formula; space group; method; density of states at the Fermi energy including spin-orbit interaction [per eV per atom]
Ba2AgAu3Sn4; P-4m2; DFT-r2SCAN; 0.41
tetragonal PdAu8; I4/mmm; DFT-r2SCAN; 0.29
Co2Sn; Pnma; DFT-r2SCAN; 0.56
AlAmO3; I4/mcm; DFT-r2SCAN; 0.23